r2SCAN+rVV10 predicts that dicobalt hexacarbonyl tert-butylacetylene adsorbed on β-Si3N4(0001) with 6.0 NH2 and 6.0 NH per nm² (coverage 0.67 per nm², intact) has a surface distortion energy of 0.03 eV, a deformation energy of the adsorbate of 0.01 eV, an adsorbate-slab interaction energy, excluding deformation energies of -0.92 eV and a ΔEc,nl on adsorption (nonlocal dispersion term) of -0.60 eV.

LDA gives an antiparallel PtS₂ homobilayer with the stacking sequence AbC AcB (under a vertical pressure of 8 GPa, sites lettered from the bottom, anions in capitals) (remark: not checked against measurements) a valence band edge Ev relative to the vacuum above the top surface of -5.528 eV and a CBM vs. vacuum (top surface) of -4.804 eV.